According to DFT (LDA), matlockite-type SrFI has a m_e* of 0.28 mₑ.
According to DFT-PBE, S substituting for C (next to 6 Hf) in Hf3NbC4 (R-3m) (1 in 16) has a substitutional energy of -0.21 eV.
At the DFT-PBEsol level, Sr2Pd4BiAsP2 (No. 38) shows an average distance between Bi and its 5 nearest neighbours of 2.787 Å.
According to DFT (LDA), the neutral point defect V_W in WMoSeTe3 (No. 156) (24-atom simulation cell) has a theoretical ε(lowest unoccupied) − ε(highest occupied) of 0.000 eV.
At the DFT-r2SCAN level, Hf4Sn2SiGeO16 (No. 115) shows a ΔE_f of -2.82 eV/atom.
According to DFT-PBEsol, the (110) surface of Si2N2O (Cmc21) (9.4 Å film) has an E_surf of 1.95 J/m^2.
At the DFT-r2SCAN level, the point defect Fe_Ni (9-fold site) in Ni2Al5 (No. 194) (1/8 substitution) shows a near-Fermi-level density of states (DOS, window half-width ≈ 0.4 eV) of 0.324 states/eV per atom.
At the HSE06@PBE level, Mg2PCl(11-20) (No. 156) (7.9 Å thick film) shows a conduction band minimum below the vacuum level of 3.20 eV.
At the vdW-DF-cx level, the neutral point defect V_Zr in Hf2ZrCN2 (No. 44) (-1% biaxial epitaxial strain on (001) (ordered-phase indexing), 30-atom simulation cell, elemental phases as reference) (remark: doubtful: it includes the strain energy of another functional's geometry) shows an E_form of 4.45 eV.
According to PBE+D3(BJ), MgPb (No. 51) (remark: doubtful) has a near-Fermi-level density of states (DOS, window half-width ≈ 0.2 eV) of 0.378 states/eV per atom.
At the vdW-DF level, the neutral point defect V_Sb (site 2 of 3) in La2MnSb4 (No. 115) (28-atom simulation cell) shows a near-Fermi-level density of states (DOS, window half-width ≈ 0.4 eV) of 0.459 states/eV per atom, a DOS spin polarization near E_F of -2.77 %, a total spin magnetic moment of the cell of 0.132 μB and a maximum local spin moment of 3.907 μB.
At the DFT-HSE06 level, the (010) surface of arsenopyrite (FeAsS) (5.6 Å thick film) (remark: doubtful) shows a theoretical minimum direct band gap of 1.260 eV. Measurements on bulk FeAsS (P21/c) find a band gap of 0.78 eV.
At the DFT-r2SCAN level, Hf3WSi8 (No. 38) shows a near-Fermi-level density of states (DOS, window half-width ≈ 0.4 eV) of 0.371 states/eV per atom.
At the DFT-PBEsol level, Ta2V(110) (No. 139) (4.5 Å thick film) shows a work function φ of 4.65 eV.
According to DFT-PBE, D03 Fe3Ni has a near-Fermi-level density of states (DOS, window half-width ≈ 0.2 eV) of 1.163 states/eV per atom, a mean Fermi speed of 2.147 10⁵ m/s, a DOS spin polarization near E_F of -62.16 % and a maximum local spin moment of 2.681 μB.
At the DFT-PBE level, the neutral point defect Sc_Al in Sc2InAlN4 (No. 8) (32-atom simulation cell) shows a theoretical largest E_g near the Fermi energy of 1.262 eV and a theoretical ε(lowest unoccupied) − ε(highest occupied) of 1.262 eV.
According to DFT-r2SCAN, the point defect N_O (4-fold site) in SnSiO4 (No. 65) (doped with 12.5% nitrogen) (remark: doubtful) has a maximum local spin moment of 0.637 μB.
According to DFT-PBE, the (10-10) surface of Ga3ScAl2N6 (P31m) (14.6 Å film) has a mean nearest-neighbour distance of 1.909 Å, a geometric slab thickness excluding atomic radii of 13.20 Å and a shortest interatomic distance of 1.797 Å.
According to r²SCAN+D3(BJ), ZrSSe (No. 12) has a m_e* of 0.63 mₑ.
At the HSE06@PBE level, a sheet of InGaSSe (R3m) (2 layers) (remark: doubtful) shows an ionization potential (IP) of 6.63 eV.
According to DFT-PBEsol, Ga substituting for Al in B2 NiAl (Pm-3m) (6.25% Ga) has a near-Fermi-level density of states (DOS, window half-width ≈ 0.4 eV) of 0.429 states/eV per atom.
According to RPBE, the point defect S_P (next to 3 Ga and 1 In) in InGaPAs (No. 8) (1/8 substitution) (remark: doubtful: it includes the strain energy of another functional's geometry) has a substitutional energy of -0.05 eV.
At the PET-MAD-S 1.6 (machine-learned potential) level, Cs2PtH3F3 (No. 42) shows a V/N of 19.6 A^3/atom.
At the DFT-PBEsol level, the (100) surface of TiZnTe4 (P2/m) (11.8 Å film) shows a work function φ of 5.08 eV.